First-principles data

- CaMgSiO4 olivine: r²SCAN shear modulus 59 GPa, Young's modulus 150 GPa; vs measured: shear modulus 55.2 GPa (monticellite (olivine), single crystal, 298 K, isotropic average)
- sodium thallium nickel fluoride NaTlNiF6 (space group P-31c): r2SCAN+U shear modulus 21 GPa, Young's modulus 54 GPa